| Crystal | Space group | Theory | Result |
|---|---|---|---|
| tetragonal SrAgMgF6 | P4_2nm, #102 | r²SCAN shifted to the HSE06 gap | refractive index extrapolated to infinite wavelength 1.54; electronic dielectric constant 2.36; refractive index at 589 nm 1.58; birefringence Δn at long wavelengths 0.032; 589 nm birefringence 0.048; energy at which direct absorption first reaches 1 per micrometre 2.56 eV |
| orthorhombic Y7In3C2 | Cmmm, #65 | r2SCAN | enthalpy of formation -0.64 eV per atom |
| monoclinic LaICl2 | P2_1/m, #11 | r²SCAN+rVV10 | electron band mass 32.00 m_e |
| Ag2HgF5 | C2/c | HSE06 | calculated band-gap energy 0.00 eV |
| hexagonal SmMgIn | P-62m, #189 | r2SCAN | wavelength of the dip in reflectivity 440 nm; reflectance R(λ_dip) 50 % |
| triclinic C13H9N3O4Se | P-1, #2 | HSE06 | calculated band-gap energy 3.08 eV |
| orthorhombic Ba3Ca4Sn4 | Immm, #71 | r2SCAN | volume per atom 36.7 Å3/atom |
| orthorhombic Sr2RhAu | Amm2, #38 | r2SCAN | partial DOS of Sr 4d states at EF per eV and Sr atom 0.17; partial DOS of Rh 4d states at EF per eV and Rh atom 0.36; partial DOS of Au 5d states at EF per eV and Au atom 0.043 |